Simulation summary

InGaZnO4 (space group R3m) doped with 1.4×10²¹ cm⁻³ P on 11.1% of the In sites, periodically doped crystal, Ga and Zn segregated by layer, neutral dopants in a Cs configuration, cell held at the pristine r2SCAN size and shape, no spin-orbit interaction
functional: HSE06 on r2SCAN geometries
remark: not checked against measurements; another form is close in energy, and other methods may prefer it; one dopant per cell can't show mixed charge states
free carriers per dopant in the host bands: 0.00

P6_3mc ZnO with a substitutional Mn_Zn concentration of 5.9×10²⁰ cm⁻³ (1.39% of Zn sites), periodic charge-neutral doping, pristine r2SCAN lattice constants, SOC not included
functional: DFT-r2SCAN
remark: not checked against measurements; one dopant per cell can't show mixed charge states
free carriers per dopant in the host bands: 0.00

3C-SiC (F-43m) with Pb on 1.56% of the Si sites (7.6×10²⁰ cm⁻³), periodic array of neutral dopants, at the undoped r2SCAN lattice, no spin-orbit coupling
functional: TASK on r2SCAN geometries
remark: not checked against measurements
free carriers per dopant in the host bands: 0.00

InGaZnO4 (space group R3m) doped with 1.4×10²¹ cm⁻³ La on 11.1% of the Ga sites, crystalline, Ga and Zn in distinct layers, ordered neutral dopants, lattice constants fixed at pristine r2SCAN values, SOC neglected
functional: DFT-r2SCAN
remark: not checked against measurements
free carriers per dopant in the host bands: 0.00

α-Ga2O3 (R-3c) doped with W on 6.25% of the Ga sites (2.6×10²¹ cm⁻³), periodic charge-neutral doping, pristine r2SCAN lattice constants, SOC not included
functional: TASK on r2SCAN geometries
remark: not checked against measurements; one dopant per cell can't show mixed charge states
free carriers per dopant in the host bands: 0.00

GaN (P63mc) with F on 1.39% of the N sites (6.1×10²⁰ cm⁻³), periodic array of neutral dopants, at the undoped r2SCAN lattice, site symmetry m, no spin-orbit coupling
functional: DFT-r2SCAN
remark: not checked against measurements; another form is close in energy, and other methods may prefer it; one dopant per cell can't show mixed charge states
free carriers per dopant in the host bands: 0.00

Mg-doped 3C-SiC (F-43m, 7.6×10²⁰ cm⁻³, 1.56% of Si sites substituted), periodic charge-neutral doping, pristine r2SCAN lattice constants, SOC not included
functional: TASK on r2SCAN geometries
remark: not checked against measurements; one dopant per cell can't show mixed charge states
free carriers per dopant in the host bands: 0.00

InGaZnO4 (R3m) with Sb on 6.25% of the Ga sites (7.7×10²⁰ cm⁻³), crystal with Ga and Zn in separate layers, periodic array of neutral dopants, at the undoped r2SCAN lattice, site symmetry 3m, no spin-orbit coupling
functional: LAK on r2SCAN geometries
remark: not checked against measurements; another form is close in energy, and other methods may prefer it; one dopant per cell can't show mixed charge states
free carriers per dopant in the host bands: 0.00

crystalline BAs (F-43m) containing 3.12 O_As impurities per hundred As sites (1.1×10²¹ cm⁻³), periodically arranged neutral dopants, cell fixed to the undoped r2SCAN one, site point group mm2, spin-orbit interaction omitted
functional: HSE06 on r2SCAN geometries
remark: not checked against measurements; another form is close in energy, and other methods may prefer it; one dopant per cell can't show mixed charge states
free carriers per dopant in the host bands: 0.00

MgZnO2 (Pmc2₁) with 6.25% Ge substitution for Zn (1.3×10²¹ cm⁻³), ordered alloy, neutral dopants (periodic supercell), pristine r2SCAN lattice, site symmetry Cs, spin-orbit coupling excluded
functional: HSE06 on r2SCAN geometries
remark: not checked against measurements; another form is close in energy, and other methods may prefer it; one dopant per cell can't show mixed charge states
free carriers per dopant in the host bands: 0.00

diamond (Fd-3m) with In_C defects at a concentration of 2.8×10²¹ cm⁻³ (site fraction 1.56%), periodic charge-neutral doping, pristine r2SCAN lattice constants, SOC not included
functional: DFT-r2SCAN
remark: not checked against measurements; one dopant per cell can't show mixed charge states
free carriers per dopant in the host bands: 0.00

diamond (Fd-3m) with Sn on 1.56% of the C sites (2.8×10²¹ cm⁻³), periodic array of neutral dopants, at the undoped r2SCAN lattice, no spin-orbit coupling
functional: LAK on r2SCAN geometries
remark: not checked against measurements
free carriers per dopant in the host bands: 0.00